Simulation summary

We ran PET-OMat-S (machine-learned potential) on an indium-on-germanium substitution in Ge3Si3N8 (P-6, no. 174) (site fraction 1/6) and found that its substitution energy is 2.59 eV.